Calculated properties

r²SCAN gives tetragonal PbFeO2 (lead iron oxide) [P4/mmm] a net magnetic moment μ of 0.91 μ_B/atom.